DFT results

Calculations on the (010) surface plane of ZrTiSi4 (zirconium titanium silicide) (space group Amm2) (film thickness 5.4 Å) with GGA-PBEsol (remark: doubtful: it includes the strain energy of another functional's geometry) yield a surface energy γ of 2.3 J m-2. With GGA-PBE, we obtain for the (10-10) surface plane of LiI (lithium iodide) (space group P6_3mc) (film thickness 4.0 Å) a surface energy γ of 0.1 J m-2. With GGA-PBEsol, we obtain for a (11-20)-oriented B1 Ga1 P2 surface (space group P3m1) (film thickness 3.5 Å) a surface energy γ of 0.6 J m-2. Calculations on a (001)-oriented Ge1 Mg1 O3 surface (space group C2/m) (film thickness 5.9 Å) with MACE-MPA-0 (machine-learned potential) yield a surface energy γ of 1.0 J m-2. Calculations on the (100) surface of K2NiAs2 (space group Cmcm) (9.6 Å film) with PET-OMat-S+D3(BJ) (machine-learned potential) yield a surface energy γ of 0.5 J m-2. With GGA-PBEsol, we obtain for the (110) surface of zinc-blende GaAs (space group F-43m) (16.1 Å film) a surface energy γ of 0.7 J m-2. When it is measured, the surface energy is 0.86 J/m² (zinc-blende, (110) face). With GGA-PBE, we obtain for the (11-20) surface plane of LaNi2Si (lanthanum nickel silicide) (space group R-3m) (film thickness 8.0 Å) (remark: doubtful: it includes the strain energy of another functional's geometry) a surface energy γ of 1.4 J m-2. With GGA-PBEsol, we obtain for the (001) surface plane of YCrO3 (yttrium chromium oxide) (space group Pnma) (film thickness 7.8 Å) (remark: not the ground state) a surface energy γ of 1.7 J m-2. Calculations on the (100) surface plane of PdNiGe2 (palladium nickel germanide) (space group Pmn2_1) (film thickness 3.6 Å) with GGA-PBEsol (remark: doubtful: it includes the strain energy of another functional's geometry) yield a surface energy γ of 1.3 J m-2. Calculations on the (010) surface plane of Ti2CoCu intermetallic (space group P2_1/m) (film thickness 9.0 Å) with EAM (force field) yield a surface energy γ of 1.8 J m-2. With GGA-PBEsol, we obtain for a (101)-oriented C16 Zr2Rh surface (film thickness 4.2 Å) a surface energy γ of 1.9 J m-2. Calculations on a (100)-oriented Cu2Sb-type MnAlGe surface (space group P4/nmm) (film thickness 5.8 Å) with optB86b-vdW (remark: doubtful: it includes the strain energy of another functional's geometry) yield a surface energy γ of 1.7 J m-2.